Simulation summary

HSE06 predicts that AgAsOTh in P4/nmm, No. 129 has a total magnetic moment per atom of 0.00 μB/atom.